Simulation summary

## NH adsorbed on the hydroxylated (0001) surface of α-Al$_2$O$_3$, with 15.3 bridging OH groups per nm², coverage 0.73 per nm², reacted: NH2 (with H from the surface, on O)
r2SCAN+rVV10 results
remark: not checked against measurements; other products may be lower
reactive chemisorption energy, gas-phase reference (negative = exothermic): -2.05 eV

## SiH$_4$ on the bare GaN(10-10) surface, coverage 1.01 per nm², reacted: split into SiH3 (on N) and H (on Ga), 1 Si-H bond opened
ωB97M-V//r2SCAN+rVV10 results
remark: not checked against measurements; other products may be lower
reactive chemisorption energy, gas-phase reference (negative = exothermic): -2.59 eV

## HBr on a (2×2)-O overlayer at fcc hollows on Ir(111), θ_O = 1/4 ML, coverage 0.98 per nm², reacted: split into Br (on Ir) and H (on O), 1 Br-H bond opened
r2SCAN+rVV10 results
remark: not checked against measurements; other products may be lower
reactive chemisorption energy, gas-phase reference (negative = exothermic): -1.44 eV

## SiCl$_4$ on the bare TiN(100) surface, coverage 0.86 per nm², reacted: split into SiCl3 (on Ti) and Cl (on Ti), 1 Si-Cl bond opened
rev-vdW-DF2 results
remark: the same calculation in r2SCAN+rVV10 missed its lab check; other products may be lower
reactive chemisorption energy, gas-phase reference (negative = exothermic): -2.37 eV

## trisilylamine adsorbed on W(110), with half a layer of O in threefold hollows (2×1), coverage 0.88 per nm², reacted: split into Si3NH7 (on O and W) and 2 × H (on W), 2 Si-H bonds opened
vdW-DF2 results
remark: not checked against measurements; other products may be lower
reactive chemisorption energy, gas-phase reference (negative = exothermic): -1.18 eV

## SiH$_4$ adsorbate on a bare m-WO$_3$(001) slab, coverage 0.92 per nm², reacted: split into SiH3 (on O) and H (on O), 1 Si-H bond opened
r2SCAN+rVV10 results
remark: not checked against measurements; electrons probably enter the slab's conduction band, so it's sensitive to the cell and method; other products may be lower
reactive chemisorption energy, gas-phase reference (negative = exothermic): -1.74 eV

## F$_2$ on (2×1) Si$_{0.5}$Ge$_{0.5}$(100) with the dimer dangling bonds saturated by chlorine, one Cl per dimer atom, coverage 0.82 per nm², reacted: split into 2 × F (on Si), 1 F-F bond opened
rev-vdW-DF2//r2SCAN+rVV10 results
remark: not checked against measurements; one random arrangement of the alloy; other products may be lower
reactive chemisorption energy, gas-phase reference (negative = exothermic): -6.66 eV

## HCl on the bare TiC(100) surface, coverage 0.82 per nm², reacted: split into Cl (on Ti) and H (on C), 1 Cl-H bond opened
RPBE results
remark: the same calculation in r2SCAN+rVV10 missed its lab check
reactive chemisorption energy, gas-phase reference (negative = exothermic): -1.17 eV